Calculated properties

Formula & Space group & Case & Method & Remark & Result \\
\hline
Sr$_4$Mg$_3$Ag & P4/mmm, tetragonal & - & r²SCAN & - & DOS within ~0.2 eV of E$_F$ 0.798 states/eV per atom \\
Nb$_7$Ru & I4/mmm, tetragonal & (1 0 0) face, 6.9-Å-thick slab & HSE12s & - & DOS within ~0.2 eV of E$_F$ 0.967 states/eV per atom \\
CaNi$_4$Sb$_2$ & P4$_2$/mnm, tetragonal & (1 0 0) face, 11.3-Å-thick slab & r2SCAN-L & - & DOS within ~0.2 eV of E$_F$ 0.853 states/eV per atom \\
Nb3Ni2 & I4/mmm & (110) surface, 6.8 Å film & AM05 & - & DOS within ~0.2 eV of E$_F$ 1.242 states/eV per atom \\
Y2AuSi2 & - & (100) film, about 10 Å thick (on the ordered crystal's own axes), with La for the outermost Y & MS0 & - & DOS within ~0.2 eV of E$_F$ 0.497 states/eV per atom \\
Nb$_{10}$Ge$_7$ & P-31m, trigonal & (10-11) face, 8.4-Å-thick slab & GGA-PBEsol & - & DOS within ~0.2 eV of E$_F$ 0.602 states/eV per atom \\
EuGa & C2/m, monoclinic & (0 0 1) face, 5.2-Å-thick slab & GGA-PBEsol & doubtful & DOS within ~0.2 eV of E$_F$ 1.617 states/eV per atom \\
Ir$_4$Co & R-3m, rhombohedral & (0001) face, 10.8-Å-thick slab & GGA-PBEsol & - & DOS within ~0.2 eV of E$_F$ 1.247 states/eV per atom; spin polarization P close to the Fermi level -10.78 %; highest spin magnetic moment among all atomic sites 1.496 μ_B \\
Pd$_2$Au$_3$Sn$_2$ & C2/m, monoclinic & (0 1 0) face, 7.0-Å-thick slab & v2-sregTM & doubtful & DOS within ~0.2 eV of E$_F$ 0.414 states/eV per atom \\
CoCu$_2$ & P-6m2, hexagonal & (11-20) face, 3.7-Å-thick slab & GGA-PBEsol & - & DOS within ~0.2 eV of E$_F$ 0.759 states/eV per atom; highest spin magnetic moment among all atomic sites 1.912 μ_B \\
Zr$_2$ZnAl & - & (100) thin film, ~11 Å thick ({110} of the parent tetragonal lattice) & HSE12s & - & DOS within ~0.2 eV of E$_F$ 0.800 states/eV per atom \\
TiPtAu & P4/nmm, tetragonal & (1 0 0) face, 10.1-Å-thick slab & HSE & - & DOS within ~0.2 eV of E$_F$ 0.490 states/eV per atom \\
CaPdCuGa$_2$ & I-4m2, tetragonal & (1 0 0) face, 4.2-Å-thick slab & r2SCAN+SOC & - & DOS within ~0.2 eV of E$_F$ 0.536 states/eV per atom \\
TaW5 & C2/m & (100) surface, 14.3 Å film & HSE & doubtful & DOS within ~0.2 eV of E$_F$ 0.446 states/eV per atom \\
VNiGe & Pnma & (010) surface, 7.2 Å film & HSEsol & - & DOS within ~0.2 eV of E$_F$ 0.344 states/eV per atom; spin polarization P close to the Fermi level 13.83 %; highest spin magnetic moment among all atomic sites 2.381 μ_B \\
Sc$_4$Ir$_3$ & R-3m, rhombohedral & (0001) face, 7.3-Å-thick slab & HSE12s & - & DOS within ~0.2 eV of E$_F$ 0.572 states/eV per atom \\
ZrGe & Cmcm & - & GAM & - & DOS within ~0.2 eV of E$_F$ 0.314 states/eV per atom; Fermi velocity averaged over the Fermi surface 4.117 10⁵ m/s \\
Nb$_2$Pt & I4/mcm, tetragonal & (1 0 1) face, 10.0-Å-thick slab & r²SCAN & - & DOS within ~0.2 eV of E$_F$ 0.964 states/eV per atom \\
Ti3CN2 & Cmcm & (110) surface, 8.0 Å film & r²SCAN & - & DOS within ~0.2 eV of E$_F$ 0.278 states/eV per atom \\
CaGa$_2$Al & Pnma, orthorhombic & (0 0 1) face, 11.2-Å-thick slab & r²SCAN & - & DOS within ~0.2 eV of E$_F$ 0.288 states/eV per atom \\
Ca$_2$MgIn$_6$ & P-3m1, trigonal & - & HSE & doubtful & DOS within ~0.2 eV of E$_F$ 0.329 states/eV per atom \\
Ca$_4$S$_3$ & R-3m, rhombohedral & - & r²SCAN & - & DOS within ~0.2 eV of E$_F$ 0.172 states/eV per atom \\
Zr$_4$MnRh$_3$ & P4/mmm, tetragonal & - & GGA-PBEsol & - & DOS within ~0.2 eV of E$_F$ 0.814 states/eV per atom \\
V$_2$AuS$_4$ & Imm2, orthorhombic & (1 0 0) face, 7.8-Å-thick slab & WC & - & DOS within ~0.2 eV of E$_F$ 0.676 states/eV per atom \\
Y2ZrSb3 & I4/mmm & (110) surface, 12.0 Å film & GGA-PBEsol & - & DOS within ~0.2 eV of E$_F$ 0.333 states/eV per atom \\
Y$_3$PSb$_2$ & I4/mmm, tetragonal & (1 0 0) face, 8.4-Å-thick slab & r2SCAN+SOC & - & DOS within ~0.2 eV of E$_F$ 0.202 states/eV per atom \\
Mo$_2$AlC & R3m, rhombohedral & (11-20) face, 7.5-Å-thick slab & HISS & - & DOS within ~0.2 eV of E$_F$ 0.452 states/eV per atom \\
Sc$_4$Ga$_2$O & - & (100) thin film, slab thickness of about 8 Å, indexed in the ordered cell, Sc atoms nearest the surface replaced with Lu & HSE & - & DOS within ~0.2 eV of E$_F$ 0.490 states/eV per atom \\
Ru$_2$Rh & P-3m1, trigonal & (10-11) face, 9.2-Å-thick slab & GGA-PBEsol & - & DOS within ~0.2 eV of E$_F$ 1.392 states/eV per atom \\
ScTiSi & P4/nmm, tetragonal & (0 0 1) face, 14.3-Å-thick slab & vdW-DF-cx & - & DOS within ~0.2 eV of E$_F$ 0.812 states/eV per atom \\
MnCo$_4$Pd & P2/m, monoclinic & (1 1 0) face, 8.9-Å-thick slab & HSE & - & DOS within ~0.2 eV of E$_F$ 0.274 states/eV per atom; spin polarization P close to the Fermi level -21.13 %; highest spin magnetic moment among all atomic sites 4.231 μ_B \\
Y$_2$Cr$_2$CSi$_2$ & C2/m, monoclinic & (1 0 0) face, 4.3-Å-thick slab & optPBE-vdW & - & DOS within ~0.2 eV of E$_F$ 0.908 states/eV per atom; spin polarization P close to the Fermi level 13.44 %; highest spin magnetic moment among all atomic sites 2.988 μ_B \\